Simulation summary

crystal, space group, method, atomic volume [Å³/atom]
Co2MnO5(OH), Cm, r²SCAN+rVV10, 8